GaAl₂PAs₂ [P3m1], under uniaxial strain of +1.5% in the [0001] direction / PBE / average volume per atom: 22.9 A^3/atom
ordered Sn₀.₅Si₀.₅O₂ [Cmmm], +1.6% (001) biaxial strain / rigid-ion Morse (force field) / average volume per atom: 10.3 A^3/atom
TaSnS₂Se₂ [P-6m2] / PBE+D3(BJ) / average volume per atom: 21.6 A^3/atom
GaAlAsBi [I212121], -1% biaxial strain in the (001) plane / r2SCAN / average volume per atom: 26.7 A^3/atom
ordered In₀.₇₅Ga₀.₂₅P₀.₅As₀.₅ [Cm], +1.5% (001) biaxial strain / PET-OMAD-S (machine-learned potential) / average volume per atom: 25.8 A^3/atom
InGa₅N₆ [P3m1] / GFN1-xTB (tight binding) / average volume per atom: 13.6 A^3/atom
cubic Laves phase LuAl2 [Fd-3m] / r2SCAN / average volume per atom: 19.0 A^3/atom
CuCd₂GaSe₄ [Cm] / WC / average volume per atom: 25.5 A^3/atom
Sc2InAl3N6 [Cm], -3% biaxial strain in the (001) plane / r2SCAN / average volume per atom: 9.9 A^3/atom
HfWN₂ [P-6m2] / r2SCAN / average volume per atom: 11.0 A^3/atom
ordered W₀.₅Mo₀.₅ [Cmme], -1.5% (001) biaxial strain / SevenNet-0 (machine-learned potential) / average volume per atom: 16.0 A^3/atom
MgHf₂Nb [Pmm2] / PBEsol / average volume per atom: 20.1 A^3/atom
ordered Ni₂In₁.₅Al₁.₅ [P2/m], under uniaxial strain of +1.2% in the [100] direction / PBE / average volume per atom: 16.1 A^3/atom
ScGaAlN₃ [Imm2], +2% (001) biaxial strain / LDA / average volume per atom: 9.8 A^3/atom
ordered MgS₀.₅Se₀.₅ [P-4m2] / PET-MAD-S 1.6 (machine-learned potential) / average volume per atom: 24.5 A^3/atom
RuNiSi₄ [R-3m] / r2SCAN / average volume per atom: 13.9 A^3/atom